Compound, System, Functional, Mo-H distance (breaking bond) [Å], Mo-H Mayer bond order (breaking bond), H-N distance (breaking bond) [Å], H-N Mayer bond order (breaking bond), Mo-N distance (forming bond) [Å], Mo-N Mayer bond order (forming bond)
transition state of the gas-phase protolysis MoH2Cp2 + (CH3)2NNH2 → MoH(CH3N(CH3)NH)Cp2 + H2, reaction path with spin multiplicity 1, ωB97X-D3(BJ), 2.42, 0.71, 1.08, 0.73, 2.22, 0.44